Simulation summary

HSE06@PBE run on α-CsReO4 [I4_1/amd, tetragonal], (001) face, 11.0 Å thick layer finished: calculated E_gap = 5.88 eV
MEAM (force field) run on tetragonal V4Pd5 [I4/mmm, tetragonal] (remark: without LO-TO splitting) finished: highest-frequency Γ mode without LO–TO splitting = 239 cm^-1